{"formula": "amorphous In–Ta mixed oxide, In:Ta = 5:1 in at.%", "xc": "TASK", "remark": "a learned potential made the glass; not checked against measurements", "mean effective mass of electrons [m_e]": 0.333}